Q: What does hybrid DFT (HSE06) give for orthorhombic ordered Ba1.5Sr0.5SnO4 (Amm2, No. 38)?
A: The average distance from Sr to its 9 nearest neighbors is 2.805 Å.

Task: estimate the DFT (r2SCAN) result for orthorhombic MgZn6Ga2 (010) (Immm, No. 71) (14.9 Å thick layer).
Answer: E_vac − EF 4.36 eV